Computed values

compound  space group  case  theory  largest atomic spin magnetic moment [Bohr magnetons]
Ta₃VO₈  I4̄2m, no. 121  -  HISS  1.825
BaLaNiSbO₆  Cm, no. 8  at 4 gigapascals  hybrid DFT (HSE06)  1.734
MnHfF₆  R3̄, no. 148  -  DFT-PBEsol  4.395
Cs₂NpI₆  Fm3̄m, no. 225  -  MS-PBEl  3.218